RuMo2Se4 (space group #2), Mo vacancy defect, crystallographic site 2i, (x, y, z) = (0.26, 0.46, 0.59) by r2SCAN with HSE06 band edges (remark: further charges may be stable) -> luminescence band width at 300 K for capture of a hole by the defect with charge -2 0.16 eV